First-principles data

Crystal & Space group & System & Theory & Remark & Result \\
\hline
gaseous Pd(PF3)2 & - & name: bis(trifluorophosphine)palladium & G0W0@ωB97X-D3(BJ)//ωB97X-D3(BJ) & not checked against measurements & binding energy of occupied level 7 (counted from the highest, with levels of like energy grouped) 15.9 eV; binding energy of occupied level 8 (counted from the highest, with levels of like energy grouped) 16.4 eV; binding energy of occupied level 9 (counted from the highest, with levels of like energy grouped) 17.5 eV; binding energy of occupied level 10 (counted from the highest, with levels of like energy grouped) 18.7 eV; binding energy of occupied level 11 (counted from the highest, with levels of like energy grouped) 19.5 eV; binding energy of occupied level 12 (counted from the highest, with levels of like energy grouped) 22.7 eV \\
As dangling bond (backed by one As, one Ga and one In) with added Cl near the interface of Al$_{2}$O$_{3}$ on As-terminated In$_{0.5}$Ga$_{0.5}$As(001) & - & depth 1.3 Å in In$_{0.5}$Ga$_{0.5}$As from interface 2, between its lower As-terminated (001) face and Al$_{2}$O$_{3}$ & r2SCAN & one site in one model; shallow levels aren't counted; a lower structure may be missing; the passivant doesn't stay bonded at the defect; the defect moves or rebonds away from this site & stable charge across the gap of In0.5Ga0.5As -1 e \\
α-cristobalite SiO$_{2}$(101) at a hydroxyl coverage of 4.9 nm⁻² (one OH per silanol Si) & - & reaction O-Si(OEt)3* + H2O2 → O-Si(OEt)2(OOH)* + EtOH (co-reactant's ligand exchange; following O-H* + Si(OEt)4 → O-Si(OEt)3* + EtOH; the grafted Si is bonded to one O of the surface), A$_{cell}$ = 1.63 nm² & r2SCAN+rVV10 & this method missed its lab check on barriers; a lower path may exist & activation barrier (from the adsorbed state) 1.14 eV; transition-state energy (relative to the separated reactants) 0.39 eV; reverse barrier (from the adsorbed products) 0.82 eV; overall barrier (largest rise from any state to a later one, desorption included) 1.17 eV \\
N vacancy plus Cl close to the interface between Al$_{2}$O$_{3}$ and the (0001) face of Al$_{0.25}$Ga$_{0.75}$N & - & 1.5 Å inside Al$_{0.25}$Ga$_{0.75}$N from interface 1, Al$_{2}$O$_{3}$/Al$_{0.25}$Ga$_{0.75}$N on the (0001) Ga face & HSE06 & one site in one model; the defect moves or rebonds away from this site; a lower state of another sort isn't counted; not checked against measurements & binding energy (positive if bound) relative to a free Cl atom (Fermi level at the VBM of Al0.25Ga0.75N) 0.54 eV \\
reaction AlH(CH3)2* → AlH(CH3)* + CH3* on Al-terminated γ-TiAl(110) precovered with 3.7 CH3CH(CH3)O per nm² & - & slab cell with a surface area of 1.37 nm² & harmonic transition-state theory on rev-vdW-DF2 & this method missed its lab check on clean surfaces' barriers; the layer rearranges into a higher form than its reference, and a lower one may exist; the search may have missed a lower arrangement of the layer; the barrier may be far too high, as the top wasn't joined to the reactant; any barrier to entering the layer is left out; no saddle, as the path falls straight to the products; further bonds break past the saddle & log10 of the reaction probability per collision from the gas (300 °C, if the layer doesn't block it) -1.3 \\
amorphous In-Zn mixed oxide with a molar In-to-Zn ratio of 1:1 & - & O atom (bonded to 4 Zn; 2.75 Å from the defect) at an O vacancy (charge 0; the missing O was bonded to 1 In and 2 Zn; nearest metals Zn at 1.7 Å, In at 1.8 Å, Zn at 2.3 Å, Zn at 3.4 Å and Zn at 3.5 Å) & HSE06 on r2SCAN geometries & such values missed their lab check; a learned potential made the glass; the structure isn't a minimum in HSE06 & quadrupole coupling C_Q of ¹⁷O 3.35 MHz \\
Rh(CH$_{2}$CHCH$_{2}$)$_{3}$(ads) → Rh(CH$_{2}$CHCH$_{2}$)$_{2}$(ads) + CH$_{2}$CHCH$_{2}$(ads) on Rh(100) & - & - & optB88-vdW//rev-vdW-DF2 & the same calculation in rev-vdW-DF2 missed its lab check; the path may not begin at the reactant's pose; it probably has a faster way to split; the saddle is mainly another motion than the bond's breaking & energy of the transition state relative to the gas-phase reactant -4.05 eV \\
hexagonal BN & - & B-site Si neighboring B-site Mg, at the experimental lattice parameters, charge state 0 & r2SCAN & such values missed their lab check, which had only other elements & initial-state B 1s binding-energy shift from the perfect crystal (one atom 2.2 Å from the defect's centre) -0.57 eV; initial-state B 1s binding-energy shift from the perfect crystal (one atom 2.3 Å from the defect's centre) -0.87 eV; initial-state B 1s binding-energy shift from the perfect crystal (mean over 2 atoms 3.3 Å from the defect's centre, the lower in value of 2 sorts there) 0.15 eV; initial-state B 1s binding-energy shift from the perfect crystal (one atom 3.3 Å from the defect's centre, the higher in value of 2 sorts there) 0.92 eV; initial-state B 1s binding-energy shift from the perfect crystal (mean over 2 atoms 3.4 Å from the defect's centre, the lower in value of 2 sorts there) -0.98 eV; initial-state B 1s binding-energy shift from the perfect crystal (one atom 3.4 Å from the defect's centre, the higher in value of 2 sorts there) 0.54 eV \\
uncovered Co(0001) surface & - & reaction O2 → O* + O* (dissociative adsorption), in-plane supercell area 0.84 nm² & rev-vdW-DF2//r2SCAN+rVV10 & not checked against measurements & adsorption energy before reaction (negative if bound) -1.92 eV; reaction energy (from the separated reactants to the product) -5.17 eV \\
otherwise H-covered Ge(001)-2×1 & - & reaction PHC(CH3)3* → PH2* + CH2C(CH3)2(g) (β-hydride elimination; the group's β H atom goes to the P atom that bore the alkyl) at the two atoms of one dimer (Ge-PHC(CH3)3 and Ge-H), 2.56 nm² cell & r2SCAN+rVV10 & its electronic state is in doubt & H-P distance at the transition state (a bond that the reaction forms) 2.13 Å; C-H distance at the transition state (a bond that the reaction breaks) 1.17 Å; P-C distance at the transition state (a bond that the reaction breaks, shorter of two) 3.10 Å; P-C distance at the transition state (a bond that the reaction breaks, longer of two) 3.16 Å; lower bound on the transition state's imaginary frequency 320 cm-1 \\
(01$\bar{1}$2)-oriented InF$_{3}$ surface & - & ligand transfer F* + CCl4 → Cl* + CFCl3, which hands Cl to a top In atom (originally bonded to 6 F), 1.17 nm² slab cell & rev-vdW-DF2//r2SCAN+rVV10 & r2SCAN+rVV10 missed its lab check on barriers; includes a rearrangement after desorption; the saddle may be that of another motion & overall barrier (largest rise from any state to a later one, desorption included) 0.97 eV \\
4H-SiC & - & C monovacancy neighboring Si-site Al, lowest-energy configuration for each charge state & r2SCAN & not checked against measurements & lowest principal value of the elastic dipole (positive if it expands the crystal) (charge 0) -2.9 eV; middle principal value of the elastic dipole (positive if it expands the crystal) (charge 0) -1.6 eV; highest principal value of the elastic dipole (positive if it expands the crystal) (charge 0) 11.3 eV \\
TiB$_{2}$ & P6/mmm & B-site Rh & optB86b-vdW on r2SCAN geometries & not checked against measurements; may not be converged with the cell's size & solution energy (against bulk Rh and bulk B) 5.84 eV \\
CoH(PF$_{3}$)$_{4}$(g) + Si$_{2}$Cl$_{6}$(g) + 5/2 H$_{2}$(g) → CoSi$_{2}$(s) + 4 PF$_{3}$(g) + 6 HCl(g) & - & - & RPBE//rev-vdW-DF2 & this method missed its lab check, putting depositions too far uphill & electronic reaction energy 4.19 eV; reaction free energy with each gas at 1 bar (200 °C) -0.17 eV; reaction free energy with each gas at 1 bar (300 °C) -1.01 eV; reaction free energy with each gas at 1 bar (400 °C) -1.83 eV \\
β-Ga2O3 & C2/m & Br on O's site, threefold (two octahedral Ga neighbors) O site, charge +1, no free-carrier scattering, 1e20 defects/cm³, averaged over directions & r2SCAN + T-matrix and Boltzmann transport & this method missed its lab check on dopants that give free carriers; the defect's scattering is probably a little low & lattice thermal conductivity at 200 K 23.2 W/(m K); lattice thermal conductivity at 400 K 11.5 W/(m K); lattice thermal conductivity at 600 K 7.77 W/(m K) \\
cubic BAs & - & antisite As on the B sublattice, N↑ − N↓ equivalent to 1 μB at q = +1 and 0 μB at q = 0 & HISS & this method missed its lab check & transition level above valence band (+1/0) 1.61 eV; transition level below conduction band (+1/0) 0.54 eV \\
baddeleyite (ZrO$_{2}$) & - & O-site N neighboring Zr-site Mg, charge +2, spin 1/2, on the O site with 3 Zr at a mean 2.09 Å, about C1 symmetry, nucleus: Zr with 6 O at 2.00 to 2.30 Å and 1 N at 2.63 Å, 2.63 Å from the atom with the most spin & PBEsol on HSE06 geometries & the isotropic part is numerically unsure by about 3 MHz; the isotropic part lacks core polarization & isotropic ⁹¹Zr hyperfine coupling a 10.2 MHz \\
hydrolysis of the Si–O bond of Si(CH$_{3}$)(OH)$_{2}$-OSiH$_{3}$ (a low-k organosilicate cluster model) in aqueous solution & - & microsolvated by 6 additional waters, in pure water, associative channel & PBE0-D3(BJ)/SMD//B3LYP-D4 & this method missed its lab check & Gibbs energy of the reactant complex relative to the separated reactants (25 °C) 0.1 kJ/mol; Gibbs energy of the intermediate relative to the separated reactants (adduct, 25 °C) 84.3 kJ/mol; Gibbs energy of the second transition state relative to the separated reactants (Si-O breaks, 25 °C) 91.9 kJ/mol; Gibbs energy of the product complex relative to the separated reactants (25 °C) 20.4 kJ/mol \\
short-circuited stack of SrO-terminated SrRuO$_{3}$(001) bottom electrode, tetragonal P4mm PbTiO$_{3}$ (001) film and Ag(001) top electrode & - & 17 cation layers ending in TiO$_{2}$, cubic perovskite SrRuO$_{3}$ and fcc Ag coherently strained to the film, ideal abrupt interfaces, single-domain, P ↓ & TASK on r2SCAN+rVV10 geometries & not checked against measurements; the top electrode is strained by up to 5.0%; sensitive to the k-mesh; carriers spilled into the film in r2SCAN+rVV10, so barriers and fields reflect a pinned band edge, not the interface & out-of-plane electric field in the film (negative if it opposes the polarization) -4.4 MV/cm \\
single Ir adatom at a triangular-microfacet step edge (B step) on the (0001) face of Hf & - & - & r2SCAN+rVV10 & this method missed its lab check on barriers; the adatom is metastable, as it's lower once it enters or rearranges the surface; the slab's magnetism may be an artefact & hopping barrier on the upper terrace 0.273 eV; hopping barrier along the step's foot 0.274 eV \\
clean α-Al$_{2}$O$_{3}$(1$\bar{1}$02) surface & - & etch step CH2F2(g) → CH2F (on 1 Al and 1 O) + F (on 1 Al) (CH2F2 breaking its C-F bond), A$_{cell}$ = 1.22 nm² & r2SCAN+rVV10 & not checked against measurements & adsorption energy before reaction (negative if bound) -0.99 eV; reaction energy (from the separated reactants to the product) -2.04 eV \\
amorphous In-Ga-Zn oxide (In:Ga:Zn = 3:1:1) & - & O atom (bonded to 2 In and 2 Zn; 3.98 Å from the defect) at interstitial H (charge -1; as H on metal; nearest metals In at 1.9 Å, In at 1.9 Å, Ga at 3.2 Å, Ga at 3.3 Å and Ga at 3.3 Å) & HSE06 on r2SCAN geometries & such values missed their lab check; a learned potential made the glass; usually not the lowest form at this charge & quadrupole coupling C_Q of ¹⁷O 2.85 MHz \\
the reaction MoOF4(g) + 3/16 chd(g) → Mo(s) + 1/8 CF4(g) + CF2O(g) + 3/2 HF(g) & - & chd: 1,3-cyclohexadiene & optB88-vdW//rev-vdW-DF2 & this method missed its lab check, putting depositions too far uphill & electronic reaction energy 3.42 eV; reaction free energy with each gas at 1 bar (200 °C) 2.45 eV; reaction free energy with each gas at 1 bar (300 °C) 2.26 eV; reaction free energy with each gas at 1 bar (400 °C) 2.07 eV \\
dissociation of adsorbed IrCl(CO) into adsorbed IrCl and CO on the Al/Ir-terminated IrAl(110) surface bearing 4.9 I atoms per nm² & - & slab cell with a surface area of 1.02 nm² & harmonic transition-state theory on rev-vdW-DF2 & this method missed its lab check on clean surfaces' barriers & log10 of the forward rate constant in s⁻¹ (200 °C) -5.1; log10 of the forward rate constant in s⁻¹ (300 °C) -1.9; log10 of the forward rate constant in s⁻¹ (400 °C) 0.3; log10 of the backward rate constant in s⁻¹ (300 °C, per site at unit coverages) -4.2 \\
B- and P-doped silica glass with B:P:Si = 3:2:14 (simulated as Si$_{28}$B$_{6}$P$_{4}$O$_{75}$) & - & reaction B-O + H2S → B-SH + H-O of one molecule with one B-O bond, one scissile bond (1.37 Å, chosen for a low TS), attacked B center bound to 3 O, leaving-group O to 1 B and 1 Si at 118° to the scissile bond & r2SCAN+rVV10 & the glass is a bond-switching model; the attacked bond doesn't fully break; a higher saddle may lie on the way & zero-point correction to the transition-state energy (relative to the free gas and the empty glass) 0.01 eV \\
non-crystalline In–Ga–Zn oxide with [In]:[Ga]:[Zn] = 2:3:1 & - & O atom (of a hydroxyl; neighbours Ga at 2.00 Å (which has 5 O), In at 2.14 Å (6 O); H at 1.022 Å; 1.02 Å from the defect) at interstitial H (charge -1; as a hydroxyl; nearest metals In at 2.3 Å, Ga at 2.5 Å, Ga at 2.6 Å, Ga at 2.7 Å and Zn at 3.0 Å) & r2SCAN ΔSCF & a learned potential made the glass; metals trap two of the electrons, and in HSE06 such forms are almost never as stable as charge +1; includes a lasting rearrangement of the glass; without the cell's charged background, about 0.2 eV higher per unit of positive charge & core-level O 1s binding-energy shift (relative to its element's mean in the defect-free film) -0.06 eV \\
non-crystalline In–Ga–Zn oxide with [In]:[Ga]:[Zn] = 1:3:2 & - & Ga atom (bonded to 4 O at 1.82 to 1.89 Å) (the higher in coupling of 2 such), defect-free quenched configuration #8 & r2SCAN & such values missed their lab check; a learned potential made the glass & quadrupole coupling C_Q of ⁷¹Ga 14.9 MHz; field-gradient asymmetry η 0.64 \\
Sn_Ga-H complex near the a-HfO$_{2}$/a-InGa$_{3}$Zn$_{2}$O$_{8}$ interface & - & depth in a-InGa$_{3}$Zn$_{2}$O$_{8}$ = 1.2 Å, relative to interface 1 & HSE06 & one site in one model & net spin moment (charge state +1) 1 μB; largest Hirshfeld spin of one atom, on Sn (charge state +1) 0.39 μB \\
ZrSSe/PtSe$_{2}$ heterobilayer (ZrSSe on top, ordered S-Zr-Se from the bottom) under interlayer sliding from AbC AbC to AbC BcA stacking & - & sites labeled bottom to top, uppercase for anions and lowercase for cations, strained to the same lattice parameter & rev-vdW-DF2 & not checked against measurements; sensitive to the choice of valence shells & interlayer binding energy (in AbC AbC stacking) 20.23 meV/Å²; sliding barrier (out of AbC AbC stacking) 32.82 meV per unit cell; sliding barrier per area (out of AbC AbC stacking) 2.749 meV/Å²; sliding barrier (out of AbC BcA stacking) 7.16 meV per unit cell; peak interlayer shear stress (out of AbC AbC stacking) 556 MPa \\
Si(100)-(2×1), with one Br on each dimer atom & - & etch step (*Si)2SiBr2 + H2O(g) → (*Si)SiBr2(OH) + *SiH (H2O breaking the Si-Si back bond; once the site has reacted with 1 Br2), 1.18 nm² cell & HSE06-D3(BJ)//r2SCAN+rVV10 & includes the strain of a crowded layer; its k-points omit Γ, so the gap may be too wide; one ligand starts as a bridge to another atom; other bonds change too & calculated gap of the thin slab with its surface states (with the products adsorbed) 2.10 eV \\
RhSi & Pnma & Mn on Rh's site, rich limits set by the pure elements or spontaneous vacancies, ignoring other compounds & r2SCAN & not checked against measurements & solution energy (Rh-rich, Mn from bulk Mn) 1.14 eV; solution energy (Si-rich, Mn from bulk Mn) -0.55 eV \\
non-crystalline In–Ga–Zn oxide with [In]:[Ga]:[Zn] = 1:4:1 & - & H atom (neighbours Ga at 1.67 Å (which has 3 O), Ga at 2.16 Å (3 O); nearest O at 2.35 and 2.43 Å) at an O vacancy with one H 2.2 Å away (charge 0; as H on metal; the missing O was bonded to 3 Ga; the metals nearest to the vacant site are Ga at 1.6 Å, Ga at 1.7 Å, Ga at 2.4 Å, Ga at 3.7 Å and Ga at 3.7 Å) & HSE06 on r2SCAN geometries & a learned potential made the glass; this form is never the stable one in HSE06 & net s spin on the atom (in its PAW sphere) 0.154 electrons \\